First-principles data

Calculations on PbPdS2 (Imma) with r²SCAN yield a formation energy of -0.51 eV/atom.
With GGA-PBE, we obtain for AlInPAs (R3m) a lattice constant a of 4.135 Å, a lattice constant c of 20.20 Å, a density of 4.125 g/cm³, a mean distance to the nearest neighbour of 2.453 Å, a shortest distance from In to its first shell of neighbours of 2.555 Å and a longest distance from In to its first shell of neighbours of 2.670 Å.